Simulation summary

compound & space group & case & method & remark & calculated band gap [eV] & experiment \\
\hline
HfTe2 & P63mc & - & optB88-vdW & - & 0.0 & - \\
CuF2 (copper fluoride) & Pbca, #61 & - & HSEsol & - & 4.7 & - \\
H2PtO2 & P-3m1 & on the lattice of H2NiO2 & HSE & - & 0.0 & - \\
ordered Mg0.6Zn0.4O & R-3m, #166 & ε_biax = -3% in the (0001) plane & GGA-PBE & - & 2.4 & - \\
1T-HfS2 & - & - & HSE & - & 1.6 & band gap = 2.0 eV (indirect) \\
TaNbMo2P4 (tantalum niobium molybdenum phosphide) & Amm2, #38 & +3% (001) biaxial strain, out-of-plane dimension fixed & GGA-PBEsol & - & 0.0 & - \\
Sn3Se4S2 & - & isolated sheet, uniaxial ΔL/L_0 = -2% along the in-plane direction orthogonal to a shortest lattice vector & r²SCAN & - & 1.2 & - \\
WSe2 (tungsten selenide) & - & isolated sheet & HSEsol & - & 2.3 & - \\
Co9Pd5 intermetallic & P3m1, #156 & - & GGA-PBE & - & 0.0 & - \\
Hf3Se5Te & - & isolated sheet, biaxially strained in plane by -1.2% & GGA-PBE & doubtful: the gap is so narrow that the bands may be crossed or inverted & 0.0 & - \\
Li2HfWO6 (lithium hafnium tungsten oxide) & R3, #146 & - & PBEsol0 & - & 5.0 & - \\
NaLaHf2O6 (sodium lanthanum hafnium oxide) & P4/mmm, #123 & - & GGA-PBE & - & 3.6 & - \\